## H_i in the interfacial region of Al₂O₃ on Si(001), 0.1 Å into the Si from interface 1, the upper (001) face of Si against Al2O3, bonded to 1 O at charge +1, bonded to 1 Si at charge -1
hybrid DFT (HSE06) results
remark: one site in one model; this method missed its lab check; includes rebonding
vertical charge transition level above the Si VBM (charge 0 → +1): 0.21 eV
relaxation energy after the vertical transition from charge 0 to +1: 0.40 eV
1D configuration coordinate offset ΔQ, charge states +1/0: 7.5 amu^½ Å

## H interstitial near the interfaces of a HfO₂/SiO₂/Si(110) gate stack, 6.5 Å into the Si from interface 1, the upper (110) face of Si against SiO2, bonded to 2 Si at charge +1, bonded to 1 Si at charge -1
hybrid DFT (HSE06) results
remark: one site in one model; a metastable level; this method missed its lab check
vertical charge transition level above the Si VBM (charge +1 → 0): 1.06 eV
relaxation energy after the vertical transition from charge +1 to 0: 0.07 eV
vertical charge transition level above the Si VBM (charge 0 → +1): 0.91 eV
relaxation energy after the vertical transition from charge 0 to +1: 0.08 eV
1D configuration coordinate offset ΔQ, charge states +1/0: 1.1 amu^½ Å

## near-interface Si vacancy in SiO₂/Si(111), 1.5 Å into the Si from interface 2, at a site bonded to 4 Si
hybrid DFT (HSE06) results
remark: one site in one model; one charge is only metastable; the defect moves or rebonds away from this site; this method missed its lab check
vertical charge transition level above the Si VBM (charge +2 → +1): -0.11 eV
relaxation energy after the vertical transition from charge +2 to +1: 0.26 eV
1D configuration coordinate offset ΔQ, charge states +2/+1: 2.1 amu^½ Å